With r2SCAN+rVV10//rev-vdW-DF2, we obtain for CH3OH(a) → CH3(a) + OH(a) on the rhodium (211) surface (remark: not checked against measurements; the slab's lower magnetic state isn't used) a surface reaction energy ΔE, each adsorbate in its own cell of -1.05 eV.